Computed values

antiparallel-stacked PtS2 bilayer (interlayer sliding, AbC AcB → AbC BaC), at +4% biaxial strain, sites lettered from the bottom, anions in capitals by rev-vdW-DF2 (remark: not checked against measurements; this method probably binds layers somewhat too strongly) -> interlayer binding energy 21.71 meV/Å², sliding barrier 29.14 meV per unit cell, sliding barrier per area 2.473 meV/Å²
the reaction MoO2Br2* → MoO2Br* + Br* on Mo(110) precovered with 10.7 CO per nm², 1.12 nm² cell by harmonic transition-state theory on RPBE//rev-vdW-DF2 (remark: it may split as it lands; the saddle has no imaginary mode on a rigid slab; may be too fast, as any rise to the separated fragments isn't counted; the reactant is unbound in this method, so this means little) -> log10 of the forward rate constant in s⁻¹ (200 °C) 4.2, log10 of the forward rate constant in s⁻¹ (300 °C) 5.5, log10 of the forward rate constant in s⁻¹ (400 °C) 6.4
diffusion of the pair of substitutional S and a vacancy on Ni sites along the coincidence interface of NiAl(110) with two sheets of graphene, matched at 9:20 surface cells, rotated by 30°, graphene strained by 0.8% and -1.2% by RPBE+D4 (remark: the same calculation in r2SCAN missed its lab check; an idealized interface; a path might leave an antisite behind) -> migration barrier (along [1-10]) 2.24 eV, migration barrier in the easiest direction minus the bulk's -0.69 eV, migration barrier in the easiest direction minus the bulk's, plus the segregation energy -3.33 eV
reaction HfH(Cp)* → HfH* + (Cp)* on Hf/N-terminated HfN(100) by harmonic transition-state theory on RPBE//rev-vdW-DF2 -> log10 of the forward rate constant in s⁻¹ (200 °C) -9.2, log10 of the forward rate constant in s⁻¹ (300 °C) -5.3, log10 of the forward rate constant in s⁻¹ (400 °C) -2.5, log10 of the backward rate constant in s⁻¹ (300 °C, per site at unit coverages) 7.0
monoclinic hafnium oxide (P21/c), N-Ti pair (N(i)–Ti(Hf)), charge +2, spin 1/2, about C1 symmetry, nucleus: O with 1 N at 1.36 Å, 1 Ti at 2.22 Å and 2 Hf at 2.29 to 2.40 Å, 1.36 Å from the atom with the most spin by hybrid DFT (HSE06) -> net p spin on the atom (in its PAW sphere) 0.084 electrons
bixbyite In2O3 (Ia-3), Rh on In's site, charge +2, spin 1, on the In site with 6 O at a mean 2.18 Å, about Ci symmetry, nucleus: In with 6 O at 2.10 to 2.45 Å, 3.39 Å from the atom with the most spin, mean of 2 alike by PBEsol on HSE06 geometries (remark: the isotropic part lacks core polarization) -> isotropic ¹¹⁵In hyperfine coupling a 20.1 MHz, axial ¹¹⁵In hyperfine coupling b (A∥ = a + 2b) 3.42 MHz
β-Ga2O3 (C2/m), Au on Ga's site, octahedral Ga site, neutral, 1e20 defects/cm³ by PBEsol (partly with r²SCAN force constants) + T-matrix and Boltzmann transport (remark: the same calculation in r2SCAN missed its lab check; the longest shear waves are probably too slow) -> mean phonon-defect scattering rate (1 THz) 0.72 ns⁻¹
amorphous InGaZnO4 of low density (5.24 g/cm³), H atom (neighbours In at 1.78 Å (which has 4 O), Zn at 1.88 Å (4 O); nearest O at 2.44 and 2.65 Å) at an O vacancy holding one H (charge 0; as H on metal; the missing O was bonded to 2 In and 2 Zn; nearest metals In at 2.0 Å, Zn at 2.2 Å, Zn at 2.2 Å, In at 2.2 Å and Ga at 2.7 Å) by LAK on r²SCAN geometries (remark: not checked against measurements; a learned potential made the glass; it may ionize in a larger cell; this form is never the stable one in HSE06) -> isotropic ¹H hyperfine coupling 20.7 MHz, principal ¹H hyperfine value (smallest in size) 17.5 MHz, principal ¹H hyperfine value (middle in size) 18.3 MHz, principal ¹H hyperfine value (largest in size) 26.2 MHz
ZrSiO4 (I41/amd), interstitial Mn, in the lowest form on its migration path by DFT (r2SCAN) (remark: not checked against measurements) -> relaxation volume (charge +3, Fermi level at the valence band top) 11.6 Å³, relaxation volume (charge +3, Fermi level at the conduction band bottom) 24.8 Å³
clean MgO(100) surface, ligand transfer O* + TaF5 → O-TaF4* + F*, which hands F to a top Mg atom (originally bonded to 5 O), 1.41 nm² cell by r²SCAN+rVV10 (remark: not checked against measurements; a halogen has also taken the site of a surface O) -> reaction energy (from the separated reactants to the product, at the best site found) -4.02 eV
hydroxylated (101) face of α-cristobalite SiO2 with 4.9 OH nm⁻² present as single silanols, loss peak (mostly the O-H stretch of weakly hydrogen-bonded OH bonded to Si; the higher in wavenumber of 2 such) in the infrared difference spectrum (after less before, reacting groups only, field normal to the surface, 20 cm-1 line width) of the step O-HfBr3* + NH3 → O-HfBr2(NH2)* + HBr (earlier: HfBr4 binds at O-H and loses Br as HBr), 1.6 nm² cell by r²SCAN+rVV10 (remark: such values missed their lab check in r2SCAN+rVV10; the product may have lower forms) -> harmonic wavenumber 3779 cm-1
reaction Ru(C2H5)Cp(CO)2* → Ru(C2H5)(CO)2* + (Cp)* on Ru(0001) precovered with 10.1 O per nm², 1.59 nm² cell by harmonic transition-state theory on rev-vdW-DF2 (remark: this method missed its lab check on clean surfaces' barriers; a lower path may have been missed; DFT didn't follow the whole path; may be too fast, as any rise to the separated fragments isn't counted) -> log10 of the forward rate constant in s⁻¹ (200 °C) -3.2, log10 of the forward rate constant in s⁻¹ (300 °C) 0.0, log10 of the forward rate constant in s⁻¹ (400 °C) 2.3, log10 of the reaction probability per collision from the gas (300 °C, if the layer doesn't block it) -9.7
amorphous In-Ga-Zn-O (In:Ga:Zn = 5:1:6), In atom (bonded to 5 O; to 6 O without the defect; 2.56 Å from the defect) at an O vacancy (charge +2; the missing O was bonded to 1 In, 1 Ga and 2 Zn; nearest metals Zn at 1.9 Å, Zn at 2.2 Å, Ga at 2.4 Å, In at 2.6 Å and Zn at 3.1 Å) by HSE06 on r²SCAN geometries (remark: such values missed their lab check, which had only other elements; a learned potential made the glass; the sign means little, as η is near 1) -> quadrupole coupling C_Q of ¹¹⁵In 221 MHz
a free-standing (110) film of 4 cation layers cut from rutile (P42/mnm) SnO2, 2×1 cell, with 2 NH3 taken up on each face per 43 Å² cell by r²SCAN+rVV10 (remark: not checked against measurements; sensitive to the arrangement of H; the k-mesh can miss a band edge) -> electron affinity (from the bulk band edge, mean of both faces) 3.81 eV
a-GaZnO (Ga:Zn = 2:1), Ga atom (bonded to 4 O; 3.49 Å from the defect) at interstitial H (charge -1; as a hydroxyl; nearest metals Ga at 2.3 Å, Zn at 2.5 Å, Ga at 2.7 Å, Zn at 2.8 Å and Ga at 2.9 Å) by HSE06 on r²SCAN geometries (remark: such values missed their lab check; a learned potential made the glass; metals trap two of the electrons) -> quadrupole coupling C_Q of ⁷¹Ga -15.0 MHz
perovskite CaTiO3 with 1 Pb for Ca in 8 formula units, stress-free, space group Pm, pseudocubic axes a ≤ b ≤ c by r²SCAN+rVV10 (remark: not checked against measurements) -> lattice constant a 3.820 Å, lattice constant b 3.828 Å, lattice constant c 3.836 Å, volume per formula unit 56.08 Å³
gaseous AsS, name: arsenic monosulfide by binary-encounter-Bethe (BEB) theory on G0W0 levels//ωB97X-D3(BJ) (remark: not checked against measurements) -> electron energy at the peak of the ionization cross section 54 eV
decomposition of surface-bound CH3CH2I to surface-bound CH3CHI and H on Rh(111) with 3.0 coadsorbed CH2CHCH2 per nm², 1.01 nm² cell by r²SCAN+rVV10//rev-vdW-DF2 (remark: the same calculation in rev-vdW-DF2 missed its lab check on clean surfaces' barriers; the barrier may be too high, as the path starts above the reactants' lowest state; the slab's lower magnetic state isn't used; the clean surface's value is doubtful) -> energy of the transition state less that on the clean surface, both relative to the gas 1.04 eV
amorphous In-Ga-Zn-O (In:Ga:Zn = 2:3:1), In atom (neighbours O at 2.00, 2.11, 2.13, 2.30 and 2.36 Å; nearest metal Ga at 3.03 Å; 2.39 Å from the defect) at an O vacancy (charge +2; the missing O was bonded to 2 In and 2 Ga; nearest metals Ga at 2.2 Å, In at 2.4 Å, In at 2.5 Å, Ga at 3.0 Å and Ga at 3.3 Å) by LAK on r²SCAN geometries (remark: such values missed their lab check, which had only other elements; a learned potential made the glass) -> quadrupole coupling C_Q of ¹¹⁵In 212 MHz, field-gradient asymmetry η 0.54
the aqueous reaction H2O + Al(NH2)2(NH3)(NHAl(NH2)2(NH3)) → Al(OH)(NH2)2(NH3) + Al(NH2)3(NH3), undissociated molecules at 1 mol/L in pure water, no explicit solvent by r²SCAN-D4/SMD//B3LYP-D4 (remark: checked against only a few measurements) -> Gibbs energy of reaction at 25 °C -48.8 kJ/mol
AlN(0001) at an F coverage of 3/4 relative to the outermost Al atoms, recoil ejection of AlF from the surface, kick along the outward normal to the group AlF as a whole with ligands that it shared with its neighbours, which has 3 Al-N, 1 Al-F and 1 F-Al bonds to the surface and whose Al lies 1.69 Å below the highest atom, 1.00 nm² cell at 0 K, one trajectory after a recoil of 13.12 eV by r²SCAN molecular dynamics -> angle of its flight from the normal (as the AlF2 comes clear) 26 degrees, kinetic energy of its lateral motion (as the AlF2 comes clear) 0.13 eV, kinetic energy of its rotation and vibration (as the AlF2 comes clear) 1.50 eV, kinetic energy of the slab (as the AlF2 comes clear) 1.15 eV, largest displacement in the slab (as the AlF2 comes clear) 0.37 Å
amorphous In-Zn oxide (In:Zn = 2:1), O atom (bonded to 2 In and 2 Zn; 2.81 Å from the defect) at an O vacancy holding one H (charge -1; as H on metal; the missing O was bonded to 2 In and 2 Zn; nearest metals Zn at 2.1 Å, Zn at 2.2 Å, In at 2.5 Å, In at 2.5 Å and In at 3.2 Å) by DFT (r2SCAN) (remark: not checked against measurements; a learned potential made the glass; the structure isn't a minimum in HSE06; it may ionize in a larger cell; metals trap two of the electrons, and in HSE06 such forms are almost never as stable as charge +1; includes a lasting rearrangement of the glass; without the cell's charged background, about 0.2 eV higher per unit of positive charge; with the core hole its sign may differ) -> initial-state O 1s binding-energy shift (relative to its element's mean in the defect-free film) -0.15 eV, initial-state O 1s binding-energy shift (relative to the same atom without the defect) -0.01 eV
reaction Ir(EtCp)* + O* → Ir* + cyclo[C(CH2CH3)(O)CHCHCHCH]* on Ir(211) by harmonic transition-state theory on RPBE//rev-vdW-DF2 (remark: an adsorbate's ring lies on the surface, and has nearly left its metal; the saddle is only one stage's, and another may be higher; DFT didn't follow the whole path) -> log10 of the forward rate constant in s⁻¹ (200 °C, per site at unit coverages) -22.5, log10 of the forward rate constant in s⁻¹ (300 °C, per site at unit coverages) -16.5, log10 of the forward rate constant in s⁻¹ (400 °C, per site at unit coverages) -12.3
a-GaZnO (Ga:Zn = 5:1), O atom (bonded to 3 Ga; to 2 Ga and 1 Zn without the defect; 3.33 Å from the defect) at an O vacancy with two H 2.7 and 4.2 Å away (charge +2; as one H on metal and a hydroxyl; the missing O was bonded to 3 Ga; the metals nearest to the vacant site are Ga at 2.0 Å, Ga at 2.1 Å, Ga at 2.4 Å, Ga at 2.8 Å and Ga at 3.4 Å) by DFT (r2SCAN) (remark: such values missed their lab check; a learned potential made the glass) -> quadrupole coupling C_Q of ¹⁷O 5.23 MHz, field-gradient asymmetry η 0.55
a-InGaO (In:Ga = 2:1), O atom (neighbours Ga at 1.98 Å (which has 5 O), In at 2.14 Å (5 O), In at 2.18 Å (6 O), In at 2.27 Å (6 O)), defect-free, quenched sample 8 by DFT (r2SCAN) (remark: not checked against measurements; a learned potential made the glass) -> initial-state O 1s binding-energy shift (relative to its element's mean in the defect-free film) -0.05 eV
perovskite superlattice with CaTiO3 and CaZrO3 layered parallel to the (001) plane, 1 and 1 cation planes in turn, stress-free, space group P21, pseudocubic axes a ≤ b by r²SCAN+rVV10 (remark: not checked against measurements) -> mean polar displacement of Ti along a 0.094 Å, mean polar displacement of Ti along b 0.000 Å, mean polar displacement of Ti along c 0.000 Å
amorphous In-Ga-Zn-O (In:Ga:Zn = 1:3:2), Zn atom (neighbours O at 1.90, 1.93, 1.98 and 2.10 Å; nearest metal Ga at 2.81 Å), defect-free, quenched sample 6 by LAK ΔSCF on r²SCAN geometries (remark: not checked against measurements; a learned potential made the glass) -> core-level Zn 2p binding-energy shift (relative to its element's mean in the defect-free film) 0.03 eV
4H-SiC (P63mc), B on C's site next to Ga on Si's site, in its lowest form at each charge by hybrid DFT (HSE06) (remark: not checked against measurements) -> lowest principal value of the elastic dipole (positive if it expands the crystal) (charge 0) 4.0 eV, middle principal value of the elastic dipole (positive if it expands the crystal) (charge 0) 17.1 eV, highest principal value of the elastic dipole (positive if it expands the crystal) (charge 0) 18.1 eV
single In atom adsorbed on the Cl-passivated Si(100)-2×1 surface with one Cl per dimer atom by HSE06+D3(BJ)//r²SCAN+rVV10 (remark: the same calculation in r2SCAN+rVV10 missed its lab check on metal adatoms; may depend on the cell and k-mesh) -> adsorption energy from the free atom (negative if bound) -1.805 eV
wurtzite GaN (P63mc), Nb on Ga's site, charge +1, spin 1/2, about C1 symmetry, nucleus: Nb with 4 N at 1.98 to 2.05 Å, part of the defect and with the most spin by DD-PBE0 on HSE06 geometries (remark: transition-metal guests' couplings missed their lab check; the orbital term is left out, and may be large) -> axial ⁹³Nb hyperfine coupling b (A∥ = a + 2b) -91.0 MHz
dangling bond of Si3≡C• type near the SiO2 interface with both polar faces of 4H-SiC (model 2), 0.8 Å into the 4H-SiC from interface 2, the C face, (000-1), of 4H-SiC against SiO2, total charge 0, reaction: C• + H2 → C-H + H by DFT (r2SCAN) (remark: one path at one site in one model; the same calculation in HSE06 missed its lab check) -> reverse barrier 0.12 eV
pristine amorphous Al2O3 surface, one impact of a neutral 15 eV Ar atom, incident along the normal, aimed at a point 0.1 Å from the middle of the widest gap between the top atoms, on a line that passes 0.60 Å from O 1.6 Å below the top and 1.78 Å from Al 1.7 Å below the top, slab at 0 K by r²SCAN+rVV10 on r²SCAN geometries (remark: not checked against measurements; one trajectory, not a mean; a learned potential made the glass; too near zero to tell its sign) -> lasting energy change (of the relaxed slab and whatever left it, at rest, over the untouched slab and the free projectile) 0.02 eV